Simulation summary

Compound & System & Method & Remark & EA [eV] \\
\hline
GaSe (gallium monoselenide) & sheet, biaxially strained in plane by +0.8% & PBE0@PBE & - & 3.2 \\
W$_4$Se$_7$S & sheet & PBE & doubtful & 3.4 \\
AlCl3 & sheet & HSE06@PBE & - & 2.0 \\
InGaTe$_2$ & sheet & HSE06@PBE & - & 3.9 \\
In4TeSeS2 & sheet & HSE06@PBE & doubtful & 4.4 \\
HfS$_2$ (hafnium(IV) sulfide) & sheet, biaxially strained in plane by +3% & MS2 & - & 5.0 \\
Sb$_2$OS$_2$ (antimony oxysulfide) & sheet & PBEsol & - & 3.5 \\
Zr$_4$SSe$_7$ & sheet & HSE06@PBE & - & 4.7 \\
HfSe$_2$ (hafnium(IV) selenide) & sheet & r2SCAN & - & 4.9 \\
CdCl$_2$ (cadmium dichloride) & sheet & PBEsol & - & 3.9 \\
As (arsenic) & sheet, +1% in-plane uniaxial strain perpendicular to the shortest lattice vector & revTPSS & - & 3.8 \\
Sn$_3$MgO$_4$ & sheet & PBE & doubtful & 2.7 \\
MoSTe & sheet & LDA & doubtful & 3.5 \\
MoS2 & sheet, +1% uniaxial strain along a shortest lattice vector & HSE06 & - & 4.3 \\
PtS$_2$ (platinum disulphide) & sheet & PBEsol & - & 4.6 \\
WSSe & sheet & HSE06@PBE & doubtful & 3.7 \\
SnPbSeTe & sheet & HSE06@PBE & doubtful & 3.1 \\
MoW$_3$S$_2$Se$_6$ & sheet & HSE06@PBE & doubtful & 3.2 \\
In$_3$GaSe$_3$S & sheet, biaxially strained in plane by -0.75% & PBEsol & - & 4.3 \\
CoBr$_2$ (cobaltous bromide) & sheet, lattice parameters set to CoCl$_2$ values & r2SCAN & - & 5.2 \\
GeBi$_2$Te$_4$ & sheet & LAK & doubtful & 4.1 \\
AlI$_3$ (aluminium triiodide) & sheet, biaxially strained in plane by +1% & PBE & - & 3.8 \\
PtTe$_2$ (platinum ditelluride) & sheet & LDA & - & 4.3 \\
MoSeTe & sheet & PBE & doubtful & 4.1 \\
Bi$_2$SeS$_2$ & sheet & PBEsol & - & 4.0 \\
HfZrSe$_4$ & sheet & LAK & - & 5.0 \\
GeSnS$_2$Se$_2$ & sheet & BLYP & - & 5.5 \\
ScSbSe2Te & sheet & TPSS & doubtful & 4.1 \\
BiSbTe$_3$ & sheet, +1.5% in-plane uniaxial strain perpendicular to the shortest lattice vector, other dimensions fixed & TPSS & - & 4.4 \\
AlGaP2S6 & sheet & PBE & - & 3.7 \\
WMoTe$_4$ & sheet & vdW-DF-cx & - & 3.9 \\
BiSbSe$_2$Te & sheet & LDA & - & 4.9 \\